Calculated properties

Task: estimate the RPBE ΔSCF on r²SCAN+rVV10 geometries result for a C atom (in C6H6, which has no bond to the surface; bonded to H and 2 C; one of 6 alike) of reacted Mo(C6H6)2 (split into C6H6Mo (on Mo and O) and C6H6 (with no bond to the surface)) on p(2×1)-O/Mo(110) (0.5 ML, threefold hollow) (coverage 0.89 × 10¹⁴ cm⁻²) (remark: not checked against measurements; other products may be lower; a charge-transfer final state, so the main line may lie higher).
Answer: core-level C 1s binding-energy shift (relative to C bonded to H, 2 C and Mo in gaseous Mo(C6H6)2, after adding the adsorbate-free surface's work function) -0.58 eV

Q: What does ωB97M-V//ωB97X-D3(BJ) give for the gas-phase dissociative ionization e⁻ + AlH(SMe) → Al(SMe) + H⁺ + 2 e⁻ (remark: not checked against measurements)?
A: The thermochemical threshold energy at 0 K is 15.10 eV.